First-principles data

r²SCAN run on Pd5PtGe3 (Amm2) finished: mean distance from Pd to its 10 nearest neighbours = 2.771 Å